Calculated properties

1. hydroxyl-terminated monoclinic HfO2 (-111) (terminal OH: 2.3 nm⁻², bridging OH: 2.3 nm⁻², H2O: 2.3 nm⁻²), C atom (bonded to 2 O and C) of intact adsorbed acetic acid, coverage 0.76 per nm²: PBEsol ΔSCF on r²SCAN+rVV10 geometries (remark: its lab check passed, but had no case like this; at best metastable, as a reacted form is lower; less sure, as electrons probably drifted into a level that the hole pulls down) core-level C 1s binding energy (from the vacuum level of the adsorbate-free surface, calibrated to one measured line) 293.96 eV
2. α-cristobalite SiO2(101) with 4.9 Q³ silanols/nm², C atom (in C6H18SbSi2Zn; bonded to 3 H and Si; one of 6 alike) of the adsorbed product of the step O-ZnCl* + Sb(SiMe3)3 → O-Zn(Sb(SiMe3)2)* + SiMe3Cl (earlier: ZnCl2 binds at O-H and loses Cl as HCl), coverage 0.61 per nm²: PBEsol ΔSCF on r²SCAN+rVV10 geometries (remark: its lab check passed, but had no case like this; the product may have lower forms; less sure, as electrons probably drifted into a level that the hole pulls down) core-level C 1s binding energy (from the vacuum level of the adsorbate-free surface, calibrated to one measured line) 289.68 eV